First-principles data

crystal  symmetry  system  functional  computed direct band gap [eV]
cubic BiTl3F6  Fm-3m, no. 225  at 2 GPa  DFT (LDA)  2.301